{"compound": "triclinic ZnCd3Se4O12", "space_group": "No. 2", "method": "PBE+D3", "remark": "doubtful", "hole effective mass m_h* harmonically averaged over directions [mₑ]": 2.992}
{"compound": "monoclinic SnGe3Te4", "space_group": "No. 8", "method": "PBEsol", "hole effective mass m_h* harmonically averaged over directions [mₑ]": 0.084}
{"compound": "tetragonal boron thiophosphate", "space_group": "No. 82", "method": "LDA", "remark": "doubtful", "hole effective mass m_h* harmonically averaged over directions [mₑ]": 0.520}
{"compound": "hexagonal MoSeTe", "space_group": "No. 186", "method": "rVV10", "hole effective mass m_h* harmonically averaged over directions [mₑ]": 1.137, "Hill shear modulus [GPa]": 29.06, "Hill-averaged Young's modulus [GPa]": 71.87, "elastic tensor component C11 [GPa]": 135.4, "elastic tensor component C12 [GPa]": 35.08}
{"compound": "tetragonal ZnCd3Se4", "space_group": "No. 121", "system": "2D form, 5-layer-thick film", "method": "LDA", "hole effective mass m_h* harmonically averaged over directions [mₑ]": 0.246}
{"compound": "monoclinic KH2OBr2Cl", "space_group": "No. 7", "method": "PBEsol", "remark": "doubtful", "hole effective mass m_h* harmonically averaged over directions [mₑ]": 4.149}
{"compound": "Pb2SnGeS4", "space_group": "Pm", "method": "rev-vdW-DF2", "hole effective mass m_h* harmonically averaged over directions [mₑ]": 0.577}
{"compound": "orthorhombic germanium monosulfide", "space_group": "No. 62", "system": "2D form, 2-layer-thick film", "method": "LDA", "remark": "doubtful", "hole effective mass m_h* harmonically averaged over directions [mₑ]": 1.378}
{"compound": "monoclinic MgZnCl4", "space_group": "No. 10", "method": "LDA (VWN)", "hole effective mass m_h* harmonically averaged over directions [mₑ]": 1.340}
{"compound": "orthorhombic Al3As2Sb", "space_group": "No. 44", "method": "PBE", "remark": "doubtful", "hole effective mass m_h* harmonically averaged over directions [mₑ]": 0.206}
{"compound": "cubic MgZnAl4O8", "space_group": "No. 216", "method": "RPBE", "remark": "doubtful", "hole effective mass m_h* harmonically averaged over directions [mₑ]": 1.081}
{"compound": "Bi2Sb2STe2Se3", "space_group": "Pm", "method": "r²SCAN+D4", "remark": "doubtful", "hole effective mass m_h* harmonically averaged over directions [mₑ]": 0.160}
{"compound": "In2GaAlP4", "space_group": "Pm", "method": "LDA", "hole effective mass m_h* harmonically averaged over directions [mₑ]": 0.200, "formation energy referenced to the Amm2 phases of In3AlP4 and Ga3AlP4 [meV/atom]": 21.11}
{"compound": "orthorhombic Zn3CdS3Se", "space_group": "No. 38", "method": "PBE", "hole effective mass m_h* harmonically averaged over directions [mₑ]": 0.336, "Hill shear modulus [GPa]": 25.83, "Hill-averaged Young's modulus [GPa]": 67.80, "highest Gamma-point phonon wavenumber of the calculated cell [cm⁻¹]": 295.6, "formation energy referenced to the Amm2 phases of Zn4S3Se and Cd4S3Se [meV/atom]": 32.55, "Poisson's ratio (Voigt–Reuss–Hill average)": 0.313}
{"compound": "rhombohedral ZrSiC2", "space_group": "No. 160", "method": "PBE", "hole effective mass m_h* harmonically averaged over directions [mₑ]": 0.737}
{"compound": "rhombohedral Sc4AlGa3O12", "space_group": "No. 146", "method": "PBEsol", "remark": "doubtful", "hole effective mass m_h* harmonically averaged over directions [mₑ]": 2.422}
{"compound": "monoclinic Sc2TaNbO8", "space_group": "No. 8", "method": "LDA", "remark": "doubtful", "hole effective mass m_h* harmonically averaged over directions [mₑ]": 1.495}
{"compound": "monoclinic palladium selenite", "space_group": "No. 11", "system": "2D form, 2-layer-thick film", "method": "rev-vdW-DF2", "hole effective mass m_h* harmonically averaged over directions [mₑ]": 1.827}
{"compound": "monoclinic Si3SnGe2", "space_group": "No. 8", "method": "r2SCAN", "hole effective mass m_h* harmonically averaged over directions [mₑ]": 0.144}
{"compound": "rhombohedral Mg2TiSnO6", "space_group": "No. 146", "method": "PBE", "hole effective mass m_h* harmonically averaged over directions [mₑ]": 1.596}
{"compound": "monoclinic silver(I) carbonate", "space_group": "No. 11", "method": "PBE", "remark": "doubtful", "hole effective mass m_h* harmonically averaged over directions [mₑ]": 1.064}
{"compound": "MgGeO3", "space_group": "R32", "method": "PBE", "remark": "doubtful", "hole effective mass m_h* harmonically averaged over directions [mₑ]": 2.503}
{"compound": "WMoS2Se2", "space_group": "Cm", "system": "sheet, 1 layer", "method": "LDA", "remark": "doubtful", "hole effective mass m_h* harmonically averaged over directions [mₑ]": 0.523}
{"compound": "trigonal In2SeS", "space_group": "No. 164", "method": "PBEsol+D3", "hole effective mass m_h* harmonically averaged over directions [mₑ]": 0.146}
{"compound": "LiInO2", "space_group": "R-3m", "method": "PBEsol", "remark": "doubtful", "hole effective mass m_h* harmonically averaged over directions [mₑ]": 1.095}
{"compound": "triclinic Sn4Se5S3", "space_group": "No. 1", "method": "r2SCAN", "hole effective mass m_h* harmonically averaged over directions [mₑ]": 0.605, "formation energy referenced to the I-42d phases of SnS2 and SnSe2 [meV/atom]": 2.340}
{"compound": "trigonal WSSe", "space_group": "No. 164", "system": "2D form, 2-layer-thick film", "method": "r2SCAN", "hole effective mass m_h* harmonically averaged over directions [mₑ]": 0.695}
{"compound": "MgPb2Br6", "space_group": "P-31m", "method": "PBEsol", "hole effective mass m_h* harmonically averaged over directions [mₑ]": 0.561, "Hill shear modulus [GPa]": 11.24, "Hill-averaged Young's modulus [GPa]": 30.22, "elastic tensor component C11 [GPa]": 44.33, "elastic tensor component C12 [GPa]": 24.84, "elastic tensor component C13 [GPa]": 27.69}
{"compound": "triclinic Al5In3O12", "space_group": "No. 1", "method": "PBEsol", "remark": "doubtful", "hole effective mass m_h* harmonically averaged over directions [mₑ]": 4.802}
{"compound": "SiS2", "space_group": "P42/nmc", "system": "sheet, 1 layer", "method": "PBE+D3(BJ)", "hole effective mass m_h* harmonically averaged over directions [mₑ]": 0.616}
{"compound": "monoclinic BiInSe3", "space_group": "No. 11", "method": "PBE+D3(BJ)", "hole effective mass m_h* harmonically averaged over directions [mₑ]": 0.342}
{"compound": "monoclinic MoSSe", "space_group": "No. 6", "system": "2D form, 1-layer slab", "method": "PBE+D3(BJ)", "hole effective mass m_h* harmonically averaged over directions [mₑ]": 0.670}